Simulation summary

tetragonal C2HfSiTa2 (No. 107) | vdW-DF3-opt2 | calculated energy band gap: 0.00 eV
monoclinic Br2Cl4Cs2Hf (No. 12) | SCAN (remark: doubtful) | direction-averaged hole mass m_h (harmonic mean): 2.893 m_0
rhombohedral ordered MgS0.2Se0.2Te0.6 (No. 160), +1.6% uniaxial strain parallel to [0001] | DFT (PBEsol) | ε(0): 8.0
rhombohedral Au3Co (No. 166) | DFT (r2SCAN) | calculated energy band gap: 0.00 eV
tetragonal ordered Cd1.5Zn0.5In (No. 123) | hybrid DFT (HSE06) | DOS near E_F (about ±0.2 eV): 0.309 states/eV per atom
cubic Ba2FeLaO6 (No. 225) | DFT (r2SCAN) (remark: not the ground state; doubtful) | direction-averaged hole mass m_h (harmonic mean): 1.762 m_0
monoclinic ordered In0.25Al0.25Ga0.5Te0.25Se0.75 (No. 8), +1.6% biaxial strain parallel to (100) | DFT (LDA) | ΔE vs. the undeformed cell: 3.920 meV atom⁻¹ | avg. in-plane stress (+ = tension): 1.439 GPa
hexagonal AuN2SiTi4 (No. 187) | DFT (PBEsol) | volume per atom: 12.5 Å³ per atom
monoclinic zirconium disulfide (ZrS2) (No. 11) | hybrid DFT (HSE06) | calculated lowest direct band-gap energy E_dir: 2.140 eV
ScInSe2 (P63/mmc) | hybrid DFT (HSE06) (remark: without LO-TO splitting) | highest phonon wavenumber at q = 0 (without LO–TO splitting): 302 cm^-1
orthorhombic Cd5MgTe6 (No. 21), sheared by +4.5% between the [010] and [001] axes | SevenNet-l3i5 (machine-learned potential) (remark: without LO-TO splitting) | highest phonon wavenumber at q = 0 (without LO–TO splitting): 233 cm^-1
monoclinic Ge3PTa4 (No. 5) | OFR2 (remark: doubtful: the cell and its end members may not have kept one structure) | mixing energy relative to TaGe and TaP in the I41md structure: 3.241 meV atom⁻¹
orthorhombic Al4NiPt2Ru (No. 65) | PET-OMat-S (machine-learned potential) (remark: without LO-TO splitting) | highest phonon wavenumber at q = 0 (without LO–TO splitting): 390 cm^-1
Cs3NaAu4 (Pm-3m) | PET-MAD-S 1.6 (machine-learned potential) (remark: without LO-TO splitting) | highest phonon wavenumber at q = 0 (without LO–TO splitting): 77 cm^-1
rhombohedral Al4NiPtRh2 (No. 166) | HSEsol (remark: without LO-TO splitting) | highest phonon wavenumber at q = 0 (without LO–TO splitting): 345 cm^-1
tetragonal MoPdTi (No. 129) | DFT (LDA) | DOS near E_F (about ±0.2 eV): 0.660 states/eV per atom